Simulation summary

Crystal, Functional, States at the Fermi level per eV per atom of its element (W 5d)
β-W, r2SCAN, 0.27